First-principles data

Q: What does HSE06 ΔSCF give for a Ge atom (bonded to 5 O at 1.75 to 2.00 Å; 3.3 Å from the defect's centre; 2.9 Å into the amorphous GeO2 from the interface) at interstitial H (charge -1; 0.1 Å into the amorphous GeO2 from the interface) in a stack of GeO2/Ge(001) stack (remark: atoms' shifts narrowly missed their lab check; one small model of the interface; includes a wider rearrangement of the stack; atoms move off their sites; includes this model's interface dipole)?
A: The Ge 2p CLS vs. the average BE inside defect-free Ge is 1.62 eV.

Task: estimate the r2SCAN ΔSCF on HSE06 geometries result for a Ge atom (bonded to 3 Ge at 2.50 to 2.54 Å; 0.0 Å from the defect's centre; 0.2 Å into the Ge from the interface) at a Ge dangling bond (backed by three Ge) (charge -1; 0.2 Å into the Ge from the interface) in a stack of HfO2/Ge(001) stack (remark: atoms' shifts narrowly missed their lab check; one small model of the interface; includes a wider rearrangement of the stack).
Answer: Ge 2p chemical shift relative to the same atom in the absence of the defect -0.82 eV